Simulation summary

1. Mg on the Ru site at the Σ3 (112)[1-10] symmetric tilt grain boundary of CsCl-type RuAl, 1.15 solute atoms per nm²: PBEsol (remark: not checked against measurements) segregation energy from the same sort of site in bulk RuAl (negative if bound) at the most stable site -0.48 eV